Computed values

crystal & space group & system & method & substitution energy [eV] \\
\hline
rhombohedral Bi2O6PdSr & R3, No. 146 & Pt substitutional on Pd, 1/4 substitution & MACE-MPA-0 (machine-learned potential) & -0.43 \\
A15 Nb3Al & Pm-3n & Be substituting for Al, 1 in 8 & r2SCAN & 1.31 \\